Task: estimate the RPBE result for Co on a Ni site at the Σ7 (321)[-111] symmetric tilt grain boundary of CsCl-structured NiAl (one segregated atom for every 0.92 nm² of boundary) (remark: not checked against measurements).
Answer: Rice-Wang change in work of separation per solute atom, solute at its most stable site on either fracture surface (negative if embrittling) 0.09 eV